DFT results

compound  symmetry  case  functional  remark  activation energy of diffusion at a fixed vacancy concentration [eV]
cubic AlMo3  Pm-3n  sodium diffusion by exchange with a vacancy, substituting for Mo, as a complex with a vacant Mo site  optB86b-vdW on r2SCAN geometries  the same calculation in r2SCAN missed its lab check; an upper bound  2.40
cubic ZrC  Fm-3m  zinc diffusion by exchange with a vacancy, substituting for C, as a complex with a vacant C site  r2SCAN  this method missed its lab check  3.15
hexagonal MoP  P-6m2  zirconium diffusion by exchange with a vacancy, substituting for Mo, as a complex with a vacant Mo site  optB86b-vdW on r2SCAN geometries  the same calculation in r2SCAN missed its lab check; a structure wasn't relaxed in its final electronic state  3.94
tetragonal Ti2CN  I4_1/amd  beryllium diffusion by exchange with a vacancy, alloy with ordered site occupancy, diffusing atom at a Ti lattice site, forming a pair with a missing Ti atom  RPBE on r2SCAN geometries  the same calculation in r2SCAN missed its lab check  3.15